Q: What does r²SCAN+rVV10 give for rhombohedral Na₄La₃ScTe₈ [R3̄m]?
A: The band centre from the valence band top (filled shells, Te 5s) is -9.91 eV, the electrons per atom (filled shells, Te 5p) is 4.8 and the band centre from the valence band top (filled shells, Te 5p) is -1.50 eV.

Task: estimate the r²SCAN+rVV10 result for monoclinic Ba₂AcAg₅Se₆ [C2/m].
Answer: band centre from the valence band top (filled shells, Ac 5f) -2.11 eV, electrons per atom (filled shells, Se 4p) 5.0 and band centre from the valence band top (filled shells, Se 4p) -2.38 eV